compound; space group; functional; result
RbVF4·2H2O; C2/c; r2SCAN+U; "rms displacement u_rms of F along [100] at T = 298 K 0.139 angstrom; root-mean-square displacement of fluorine atoms along b at 298 K 0.159 angstrom; √⟨u_c²⟩ of F at 298 K 0.161 angstrom"
orthorhombic BaCaMnTe3; Pnma, #62; r2SCAN+rVV10; "rms displacement u_rms of Ba along [100] at T = 298 K 0.116 angstrom; root-mean-square displacement of barium atoms along b at 298 K 0.120 angstrom; √⟨u_c²⟩ of Ba at 298 K 0.122 angstrom; rms displacement u_rms of Ca along [100] at T = 298 K 0.139 angstrom; root-mean-square displacement of calcium atoms along b at 298 K 0.134 angstrom; √⟨u_c²⟩ of Ca at 298 K 0.145 angstrom"
trigonal Sr3Al2MoO9; P-3m1, #164; DFT-r2SCAN; "√⟨u_c²⟩ of Sr at 298 K 0.072 angstrom; r.m.s. amplitude of thermal vibration of Sr transverse to the c-axis at T = 298 K 0.073 angstrom; √⟨u_c²⟩ of Al at 298 K 0.060 angstrom; r.m.s. amplitude of thermal vibration of Al transverse to the c-axis at T = 298 K 0.060 angstrom; √⟨u_c²⟩ of Mo at 298 K 0.050 angstrom; r.m.s. amplitude of thermal vibration of Mo transverse to the c-axis at T = 298 K 0.051 angstrom"
rhombohedral CaGe(BO3)2; R-3, #148; DFT-r2SCAN; "√⟨u_c²⟩ of O at 298 K 0.088 angstrom; r.m.s. amplitude of thermal vibration of O transverse to the c-axis at T = 298 K 0.068 angstrom"
orthorhombic YHf2F11; Ibam, #72; DFT-r2SCAN; "rms displacement u_rms of Y along [100] at T = 298 K 0.068 angstrom; root-mean-square displacement of yttrium atoms along b at 298 K 0.065 angstrom; √⟨u_c²⟩ of Y at 298 K 0.065 angstrom; rms displacement u_rms of Hf along [100] at T = 298 K 0.053 angstrom; root-mean-square displacement of hafnium atoms along b at 298 K 0.056 angstrom; √⟨u_c²⟩ of Hf at 298 K 0.077 angstrom"
YNiGa4; Cmcm; DFT-r2SCAN; "rms displacement u_rms of Ga along [100] at T = 298 K 0.095 angstrom; root-mean-square displacement of gallium atoms along b at 298 K 0.090 angstrom; √⟨u_c²⟩ of Ga at 298 K 0.099 angstrom"
plumboselite (Pb3O2(SeO3)); Cmc21, #36; r2SCAN+rVV10; "rms displacement u_rms of Pb along [100] at T = 298 K 0.111 angstrom; root-mean-square displacement of lead atoms along b at 298 K 0.109 angstrom; √⟨u_c²⟩ of Pb at 298 K 0.111 angstrom; rms displacement u_rms of Se along [100] at T = 298 K 0.099 angstrom; root-mean-square displacement of selenium atoms along b at 298 K 0.101 angstrom; √⟨u_c²⟩ of Se at 298 K 0.098 angstrom"
orthorhombic BaBi2O6; Fddd, #70; DFT-r2SCAN; "rms displacement u_rms of Ba along [100] at T = 298 K 0.098 angstrom; root-mean-square displacement of barium atoms along b at 298 K 0.098 angstrom; √⟨u_c²⟩ of Ba at 298 K 0.140 angstrom; rms displacement u_rms of Bi along [100] at T = 298 K 0.095 angstrom; root-mean-square displacement of bismuth atoms along b at 298 K 0.089 angstrom; √⟨u_c²⟩ of Bi at 298 K 0.085 angstrom"